Simulation summary

The initial uptake of Mo(CO)6 after the inhibitor aniline (100 Pa; a full layer wherever it stays) on Mo(110) (bare) against a-Si3N4 terminated by NH2 at 4.3 per nm² and NH at 4.3 per nm² (precursor at 10 Pa) was studied in transition-state theory on optB88-vdW//r2SCAN+rVV10 (no better than guessing on published processes) (remark: r2SCAN+rVV10 missed its lab check on sticking probabilities; first steps on ideal surfaces, not a film's selectivity; one patch of a glass that a learned potential made; the slab has a lower form; this approach missed its lab check on selectivity; uptake on Mo(110) may be too low), where its log10 of the uptake selectivity for Mo(110) over Si3N4 (ratio of rates) at 150 °C equals -7.6, its log10 of the uptake selectivity for Mo(110) over Si3N4 (ratio of rates) at 250 °C equals -6.7 and its log10 of the uptake selectivity for Mo(110) over Si3N4 (ratio of rates) at 350 °C equals -6.3.